First-principles data

Ag1 Al4 Pt3 Sr2 (space group P-4m2, No. 115), La on the Sr site, 1 in every 8 substituted; r2SCAN; energy of substitution -0.60 eV
CrB-type NbB (space group Cmcm, No. 63), Cl on the B site, 1 in every 14 substituted; r2SCAN; energy of substitution 5.36 eV
Ba1 Ca1 Sb2 Zn1 (space group Cmc2₁, No. 36), Bi on the Sb site (8-fold site), 1 in every 12 substituted; PBEsol; energy of substitution 0.38 eV
MgNi2 (space group Fd-3m), Co substituting for Ni, 1 in 16; r2SCAN (remark: doubtful); energy of substitution 0.35 eV
Pd3Ge4 (space group R-3m), Zn substituting for Pd (next to 7 Ge and 1 Pd), 1 in 12; r2SCAN+rVV10; energy of substitution 1.16 eV
Ca1 O4 Sc2 (space group I4₁/amd, No. 141), S on the O site, 1 in every 16 substituted; PBEsol; energy of substitution 3.20 eV
B1 Ca2 Ir1 (space group R3m, No. 160), Al on the B site, 1 in every 13 substituted; BEEF-vdW (remark: doubtful: it includes the strain energy of another functional's geometry); energy of substitution -0.55 eV
Ag3 Hf1 Na1 S4 (space group P-43m, No. 215), Hg on the Na site, 1 in every 4 substituted; MACE-MPA-0+D3(BJ) (machine-learned potential); energy of substitution 2.67 eV
orthorhombic PtSi, In on the Pt site, 1 in every 16 substituted; HSE06 (remark: doubtful); energy of substitution 4.00 eV
wurtzite-stannite MgCu₂SiS₄, Sr on the Mg site, 1 in every 4 substituted; r2SCAN; energy of substitution -1.00 eV
La5Rh2Bi (space group Fmmm), Sb substituting for Bi, 1 in 4; r2SCAN+rVV10; energy of substitution -0.49 eV
Au1 Pd8 Sn6 (space group R-3, No. 148), Pt on the Pd site (12-fold site), 1 in every 16 substituted; HSE06; energy of substitution 0.28 eV
kesterite Cu₂ZnGeS₄ (space group I-4, No. 82), Ir on the Zn site, 1 in every 4 substituted; MS0 (remark: doubtful: it includes the strain energy of another functional's geometry); energy of substitution 3.50 eV
pilsenite (Bi₄Te₃) (space group R-3m, No. 166), Y on the Bi site (6-fold site), 1 in every 16 substituted; SOGGA; energy of substitution -2.47 eV
Ba2BiTaO6 (space group R-3), Rb substituting for Ba, 1 in 6; PBEsol; energy of substitution 3.42 eV
O3 Sn1 Ti1 (space group Pm, No. 6), Bi on the Sn site, 1 in every 6 substituted; r2SCAN; energy of substitution 0.99 eV
Au1 Sb1 Te2 (space group Cmmm, No. 65), Bi on the Te site, 1 in every 16 substituted; HSE06 (remark: doubtful); energy of substitution 0.04 eV
Cu3 Ga4 Pd1 Y2 (space group C222, No. 21), Zn on the Ga site (site 3 of 3), 1 in every 12 substituted; PBEsol; energy of substitution 0.67 eV
Ge2 Si7 Sn1 (space group Imm2, No. 44), Ga on the Si site (site 4 of 7), 1 in every 35 substituted; optB86b-vdW (remark: doubtful: it includes the strain energy of another functional's geometry); energy of substitution 0.20 eV
Cu2GeS3 (space group Fdd2), Se substituting for S (site 1 of 3), 1 in 12; PBEsol; energy of substitution 0.39 eV
Hf3 Si2 (space group P4/mbm, No. 127), Au on the Si site, 1 in every 12 substituted; PET-MAD-S 1.6 (machine-learned potential); energy of substitution 1.38 eV
Ta2VO6 (space group P42/mnm), S substituting for O (site 2 of 2), 1 in 24; PBEsol (remark: not the ground state; doubtful: it includes the strain energy of another functional's geometry); energy of substitution 4.52 eV
Au5 Hf1 Zn4 (space group P4/mmm, No. 123), Ga on the Zn site (site 1 of 2), 1 in every 16 substituted; MACE-MPA-0 (machine-learned potential); energy of substitution 0.20 eV
Hf2 S3 Se3 Sn1 (space group P3m1, No. 156), Al on the Sn site, 1 in every 4 substituted; rVV10; energy of substitution -0.83 eV